DFT results

At the r2SCAN on r2SCAN+rVV10 geometries level, a freestanding (101)-oriented tetragonal HfO₂ (P42/nmc) thin film with a thickness of 5 cation layers (planes indexed in a 3.6 Å × 3.6 Å × 5.2 Å cell, no surface passivation, after in-plane cell relaxation, using pre-relaxation areas) (remark: not checked against measurements) shows an energy of the parent bulk crystal relative to the bulk monoclinic (P21/c) phase of 147.5 meV per cation.
According to one-shot HSE06 on r2SCAN+rVV10 orbitals and geometries, a vacuum-separated Hf₀.₅Zr₀.₅O₂ (111) slab containing 5 cation planes and constructed from the non-centrosymmetric orthorhombic structure (space group Pca2_1) (c-axis polarization, alternating hafnium and zirconium planes, NH₃ uptake of 3 per 45 Å² per side) (remark: not checked against measurements) has an energy of the parent bulk crystal relative to the bulk monoclinic (P21/c) phase of 66.1 meV per cation.
According to r2SCAN on r2SCAN+rVV10 geometries, a vacuum-separated ZrO₂ (101) slab containing 16 cation planes and constructed from the non-centrosymmetric orthorhombic structure (space group Pca2_1) (polar axis ∥ c, adsorbate-free, P+ and P− faces refer to the as-cut slab) (remark: not checked against measurements) has an energy of the parent bulk crystal relative to the bulk monoclinic (P21/c) phase of 50.0 meV per cation.